Calculations on Li2ScNpCl8 (space group P2/m) with r2SCAN+rVV10 yield a sizes of spin moments (with spin-orbit coupling, Np) of 3.50 μB and a net spin moment (with spin-orbit coupling) of 3.87 μB per formula unit.

Calculations on BrK2ORb (space group P4/mmm) with r2SCAN+rVV10 yield an electrons per atom (filled shells, Br 4p) of 5.7 and a band centre from the valence band top (filled shells, Br 4p) of -4.29 eV.

With r2SCAN, we obtain for Mo3Si3Ti2 (space group Ibam) a formation energy of -0.62 eV/atom.

Calculations on Cu2La4O (space group I4/mmm) with r2SCAN yield a field gradient Vzz (Cu) of 7.17 ×10²¹ V/m², a field gradient's asymmetry (Cu) of 0.00, a quadrupole coupling size (Cu) of 38.2 MHz, a highest NQR line (Cu) of 19.1 MHz, a field gradient Vzz (O) of 3.19 ×10²¹ V/m² and a field gradient's asymmetry (O) of 0.00.

With r2SCAN shifted to the HSE06 gap, we obtain for InNbO4 (indium niobate) (space group Pnc2) an onset of direct absorption at 1 per μm of 4.99 eV, a calculated onset above band gap of 0.09 eV, an onset of direct absorption at 10 per μm of 5.20 eV, a direct absorption at 589 nm of 0.00 per μm and an efficiency of an ideal solar cell 0.5 μm thick by direct absorption of 0.0 %.

With r2SCAN, we obtain for CrFePt14 (space group P4/mmm) a mean Bader charge (Cr) of 1.21 e, a mean Bader charge (Fe) of 1.06 e and a mean Bader charge (Pt) of -0.16 e.

With r2SCAN, we obtain for AlCoTi (space group Pnma) a reflectance (450 nm) of 56 %, a reflectance (550 nm) of 57 %, a reflectance (633 nm) of 61 % and a reflectance (650 nm) of 61 %.

With r2SCAN, we obtain for AsCuEu (space group P63/mmc) a mean Bader charge (Eu) of 1.37 e, a mean Bader charge (Cu) of -0.15 e and a mean Bader charge (As) of -1.21 e.

Calculations on AgGa3Sr2 (space group Fmmm) with r2SCAN yield a states at the Fermi level of 0.43 per eV per atom.

Calculations on O12P4V (space group Pbcn) with r2SCAN+U yield an electrons per atom (filled shells, V 3d) of 2.9, a band centre from the valence band top (filled shells, V 3d) of -3.83 eV, an electrons per atom (filled shells, P 3p) of 1.1, a band centre from the valence band top (filled shells, P 3p) of -6.56 eV, an electrons per atom (filled shells, O 2p) of 4.9 and a band centre from the valence band top (filled shells, O 2p) of -3.94 eV.

With r2SCAN, we obtain for Te4TiZr3 (space group Pmn21) a sizes of spin moments (with spin-orbit coupling, Ti) of 1.04 μB.

With r2SCAN, we obtain for CaFeMnSi2 (space group I-4m2) an electrons per atom (filled shells, Mn 3d) of 5.8, a band centre from the Fermi level (filled shells, Mn 3d) of -2.50 eV, an electrons per atom (filled shells, Fe 3d) of 6.8, a band centre from the Fermi level (filled shells, Fe 3d) of -2.36 eV, an electrons per atom (filled shells, Si 3p) of 3.5 and a band centre from the Fermi level (filled shells, Si 3p) of -2.98 eV.

Calculations on Pd3Bi2 (space group Ibam) with r2SCAN (remark: elastically unstable) yield an elastic constant (C44) of 10.6 GPa, an elastic constant (C55) of -1.2 GPa and an elastic constant (C66) of 36.2 GPa.

With r2SCAN, we obtain for Ba2NiIrIn4 (space group Amm2) a reflectance (450 nm) of 48 %, a reflectance (550 nm) of 45 %, a reflectance (633 nm) of 53 % and a reflectance (650 nm) of 54 %.

Calculations on BaF7TiZn (space group P21/c) with r2SCAN+U yield an electron mass (at 16° from c) of 46 m_e.

With r2SCAN, we obtain for Sc2RhAg (space group P4/mmm) an electrons per atom (filled shells, Sc 3d) of 1.8, a band centre from the Fermi level (filled shells, Sc 3d) of -2.14 eV, an electrons per atom (filled shells, Rh 4d) of 8.4, a band centre from the Fermi level (filled shells, Rh 4d) of -2.63 eV, an electrons per atom (filled shells, Ag 4d) of 9.7 and a band centre from the Fermi level (filled shells, Ag 4d) of -5.74 eV.